First-principles data

Formula & Case & Functional & Remark & Equilibrium defect charge at E$_F$ − E$_V$ = 0, referenced to the 4H-SiC valence band [e] & Stable charge state for E$_F$ at the 4H-SiC conduction band minimum [e] \\
\hline
boron replacing a dangling-bond carbon atom back-bonded to three silicon atoms close to the interface of SiO$_2$ with the polar surfaces of 4H-SiC & 4H-SiC(000$\bar{1}$) C-face/SiO$_2$, interface no. 2, 0.9 Å on the semiconductor side & DFT-HSE06 & one site in one model; shallow levels aren't counted & 1 & -1 \\